Simulation summary

Hg3AsSe4I (P6_3mc), 2D slab, layer count 2
functional: HSE06@PBE
remark: doubtful
IP: 5.84 eV

scandium indium gallium oxide (Sc2InGaO6) (P-3m1), (10-10) face, 8.7 Å thick film
functional: PBEsol
conduction band minimum below the vacuum level: 3.89 eV

Ta2AsP (Imm2), Si substituting for P, under -1% of biaxial strain in the (001) plane ({001} on the underlying tetragonal axes), 20% Si
functional: LDA+SOC
electronic density of states near the Fermi level (within about 0.4 eV): 0.278 states/eV per atom

ruthenium cobalt silicide (RuCoSi2) (P2_1), (1 0 0) face, 13.7 Å thick film
functional: PBEsol
electronic density of states near the Fermi level (within about 0.2 eV): 0.518 states/eV per atom
spin polarization near the Fermi level: -9.89 %
largest atomic spin magnetic moment: 0.575 Bohr magnetons